{"formula": "reaction Ru(dmbd)(CO)3* + O* → Ru(CO)3* + CH3C(CH2)C(CH2)(CH3)O* on Ru(0001) precovered with 5.0 O per nm²", "case": "1.59 nm² cell, dmbd: 2,3-dimethylbutadiene", "xc": "RPBE//rev-vdW-DF2", "remark": "only an estimate, as no saddle converged", "ΔE‡ from the separately adsorbed reactants [eV]": 3.35}
{"formula": "reaction MoCp(CO)2(NO)* + O* → Mo(cyclo[CCHCHCHCH])(CO)2(NO)* + OH* on Mo(111)", "xc": "rev-vdW-DF2", "remark": "this method missed its lab check; further bonds break past the saddle", "ΔE‡ from the separately adsorbed reactants [eV]": 1.20}